Simulation summary

| Compound | Space group | System | Functional | Remark | Result |
|---|---|---|---|---|---|
| V₂PdCuS₄ | P3̄m1 | - | GGA-PBEsol | - | lowest zone-center optical phonon frequency (negative if imaginary) 42.73 cm-1 |
| ordered Ga₀.₅Al₀.₅N | R3̄m | uniaxial [0001] strain of +2.25%, laterally clamped | r²SCAN | - | computed energy band gap 2.35 eV |
| ordered Ge₀.₅Sn₀.₅STe | P3m1 | using the TiSnS₂Te₂ cell parameters | HSE06+D3(BJ) | - | DOS near E_F (about ±0.2 eV) 0.241 states/eV per atom |
| MgY2Al | Fm-3m | - | r²SCAN | - | electrical resistivity at 300 K 30.5 micro-ohm cm |
| Zr₄TiCu | P4/mmm | - | r²SCAN | - | computed energy band gap 0.00 eV |
| ordered Cd₀.₂₅Zn₀.₇₅Se₀.₂₅Te₀.₅S₀.₂₅ | Pm | - | DFT-LDA | - | ΔH_mix relative to CdZn₃SeTe₃ (Amm2) and CdZn₃SeS₃ (Amm2) 24.37 meV atom⁻¹; max. Γ phonon freq. (computed cell) 286.9 cm-1 |
| CaPdO₃ | R3̄ | - | DD-r2SCANH | - | computed minimum vertical band gap 3.003 eV |
| Y₃S₂ | R3̄m | - | r²SCAN | - | lowest zone-center optical phonon frequency (negative if imaginary) 96.01 cm-1 |
| FrCsRb₂Pt₂H₄ | Amm2 | - | HSE | - | average volume per atom 25.9 A^3/atom |
| Sr₂Fe₂OS₂Cl₂ | I4/mmm | uniaxially strained by +2% along [001] | DFT-LDA | - | computed energy band gap 0.00 eV |
| MgAgZn | Imma | - | WC | - | average volume per atom 17.0 A^3/atom |
| 2H-WSe2 | P63/mmc | -3% uniaxial strain along [11-20] | PET-OMAD-S+D3(BJ) (machine-learned potential) | - | total energy per atom referenced to zero strain 11.25 meV atom⁻¹; axial stress under uniaxial loading (tensile positive) -6.470 GPa |
| SrCaAgBi | F4̄3m | - | HSE | doubtful: it includes the strain energy of another functional's geometry | formation energy per atom -0.66 eV/atom |
| CsSiS₃ | P1̄ | using the CsSiSe₃ cell parameters | r²SCAN | - | lowest zone-center optical phonon frequency (negative if imaginary) 22.53 cm-1 |
| BaCuGa | P4/nmm | - | GGA-PBEsol | - | average nearest-neighbor distance 2.761 Å; unit cell dimension a 4.355 Å; ⟨d⟩ from the Cu site to its 4 NNs 2.477 Å |
| Ti₄Al₃ | P6/mmm | - | DFT-LDA | - | DOS near E_F (about ±0.2 eV) 0.599 states/eV per atom |